First-principles data

Ta impurity in a Σ7 [1̄11](321) symmetric tilt boundary of FCC Ir, solute in place of Ir, solute density per area 1.21 nm⁻² by PBEsol + Landauer transport (remark: the same calculation in r2SCAN missed its lab check on pure metals' clean boundaries; may not be converged) → increase in resistance-area product over the clean boundary 0.032 fΩ m², resistance-area product 0.756 fΩ m², mean electron reflection probability 60.4 %, Landauer conductance per unit area 0.7992 ×10¹⁵ S/m²
Mo impurity in a Σ7 [1̄11](321) symmetric tilt boundary of FCC Rh, solute in place of Rh, solute density per area 1.23 nm⁻² by r2SCAN + Landauer transport (remark: this method missed its lab check on pure metals' clean boundaries; the solute hardly binds there; the solute's site lies off the boundary plane; may not be converged) → increase in resistance-area product over the clean boundary 0.046 fΩ m², resistance-area product 0.549 fΩ m², mean electron reflection probability 55.9 %, Landauer conductance per unit area 1.018 ×10¹⁵ S/m²
B at the [11̄0] Σ19 (331) symmetric tilt GB in fcc Cu, interstitial solute, N/A = 3.59 nm⁻² by LAK + Landauer transport (remark: the same calculation in r2SCAN missed its lab check on pure metals' clean boundaries; may not be converged) → increase in resistance-area product over the clean boundary 0.047 fΩ m², resistance-area product 0.311 fΩ m², mean electron reflection probability 26.4 %, Landauer conductance per unit area 0.8497 ×10¹⁵ S/m²
H at the Σ3(111)[11̄0] coherent twin boundary in fcc Al, interstitial solute, N/A = 7.24 nm⁻² by r2SCAN + Landauer transport (remark: this method missed its lab check on pure metals' clean boundaries; the solute hardly binds there; the solute's site lies off the boundary plane; may not be converged) → increase in resistance-area product over the clean boundary 0.18 fΩ m², resistance-area product 0.315 fΩ m², mean electron reflection probability 30.6 %, Landauer conductance per unit area 0.9704 ×10¹⁵ S/m²
bcc W Σ7(321)[1̄11] symmetric tilt GB with H solute, interstitial solute, N/A = 5.32 nm⁻² by PBEsol + Landauer transport (remark: the same calculation in r2SCAN missed its lab check on pure metals' clean boundaries; may not be converged) → increase in resistance-area product over the clean boundary -0.010 fΩ m², resistance-area product 1.09 fΩ m², mean electron reflection probability 50.0 %, Landauer conductance per unit area 0.4572 ×10¹⁵ S/m²
P on the Co site at the Σ9 (221)[11̄0] symmetric tilt GB in CaF₂-type CoSi₂, number of solute atoms per unit GB area = 2.36 nm⁻² by PBEsol + Landauer transport (remark: the same calculation in r2SCAN missed its lab check on pure metals' clean boundaries; the solute hardly binds there; the solute's site lies off the boundary plane; may not be converged) → increase in resistance-area product over the clean boundary 0.060 fΩ m², resistance-area product 1.96 fΩ m², mean electron reflection probability 61.6 %, Landauer conductance per unit area 0.3148 ×10¹⁵ S/m²
Mn at the Σ3 (110) twist grain boundary in bcc Mo, substituting for Mo, 1.19 solute atoms per nm² by PBEsol + Landauer transport (remark: the same calculation in r2SCAN missed its lab check on pure metals' clean boundaries; the functionals differ widely on the added resistance; what a magnetic solute adds depends strongly on the functional; the functionals differ on the solute's moment; may not be converged) → increase in resistance-area product over the clean boundary 0.058 fΩ m², resistance-area product 0.799 fΩ m², mean electron reflection probability 48.9 %, Landauer conductance per unit area 0.6119 ×10¹⁵ S/m²